According to r2SCAN, Ir3B2 (Fdd2) has a mean density of states in a window of roughly ±0.4 eV centred on E_F of 0.532 states/eV per atom.
At the HSE06 level, a neutral Mo antisite on the Al site in AlMo2W (P4_2/mmc) (32-atom cell) shows a mean density of states in a window of roughly ±0.4 eV centred on E_F of 0.406 states/eV per atom.
According to HSE03, Al2PtCo2Mo3 (Pm) has a mean density of states in a window of roughly ±0.4 eV centred on E_F of 0.597 states/eV per atom.
According to MGGAC, Pd on the Ni site in Al4NiRu3 (Pmmm) (1 in 4) has a mean density of states in a window of roughly ±0.4 eV centred on E_F of 0.454 states/eV per atom.
At the PBEsol level, a neutral missing Co atom (next to 4 Al and 8 Co) in AlCo6Ti (P4/mmm) (32-atom cell) shows a mean density of states in a window of roughly ±0.4 eV centred on E_F of 1.261 states/eV per atom, a spin polarization near the Fermi level of -60.06 %, a total magnetization of the cell of 24.02 Bohr magnetons and a max. atomic spin moment m_s of 1.504 Bohr magnetons.
According to PBEsol, Co on the Cr site in NiPdPtCr (F222) (1 in 8) has a mean density of states in a window of roughly ±0.4 eV centred on E_F of 1.180 states/eV per atom, a total magnetization of the cell of 0.030 Bohr magnetons and a max. atomic spin moment m_s of 2.359 Bohr magnetons.
According to r2SCAN, Fe4CaSr3O12 (P4/mmm) has a mean density of states in a window of roughly ±0.4 eV centred on E_F of 0.177 states/eV per atom, a spin polarization near the Fermi level of 5.10 % and a max. atomic spin moment m_s of 3.235 Bohr magnetons.
According to PBEsol, Sb substituting for Cr (site 1 of 2) in Cr3C2 (Cmcm) (1 in 18) has a mean density of states in a window of roughly ±0.4 eV centred on E_F of 0.771 states/eV per atom.
At the optPBE-vdW level, Al8Mn5 (R3m) shows a mean density of states in a window of roughly ±0.4 eV centred on E_F of 0.688 states/eV per atom, a spin polarization near the Fermi level of -9.71 % and a max. atomic spin moment m_s of 0.858 Bohr magnetons.
At the HSE06 level, a neutral Y antisite on the Mo site in MoY3C3 (Cmcm) (28-atom cell) shows a mean density of states in a window of roughly ±0.4 eV centred on E_F of 0.270 states/eV per atom.
At the HSE06 level, Nb4InGaB2 (P-6m2) shows a mean density of states in a window of roughly ±0.4 eV centred on E_F of 0.251 states/eV per atom.
According to PBEsol, Gd on the Mo site in VMoO5 (vanadyl molybdate) (P4/n) (1 in 4) (remark: doubtful: the average over energy may be far from the value at the Fermi level itself, and can even change the other way) has a mean density of states in a window of roughly ±0.4 eV centred on E_F of 0.163 states/eV per atom.
At the r2SCAN+rVV10 level, a neutral Ga self-interstitial in GaMg2Ge (P2_1/m) (32-atom cell) shows a mean density of states in a window of roughly ±0.4 eV centred on E_F of 0.257 states/eV per atom.
At the SOGGA level, Ta on the Nb site in Ru3NbSi2 (P4/mmm) (1 in 4) shows a mean density of states in a window of roughly ±0.4 eV centred on E_F of 0.552 states/eV per atom.
According to LDA, Ta on the U site in CuUSb (P6_3/mmc) (1 in 12) has a mean density of states in a window of roughly ±0.4 eV centred on E_F of 1.617 states/eV per atom, a spin polarization near the Fermi level of 18.95 %, a total magnetization of the cell of 17.94 Bohr magnetons and a max. atomic spin moment m_s of 1.856 Bohr magnetons.
At the r2SCAN+SOC level, YBCO-124 (Ba2YCu4O8) shows a mean density of states in a window of roughly ±0.4 eV centred on E_F of 0.215 states/eV per atom.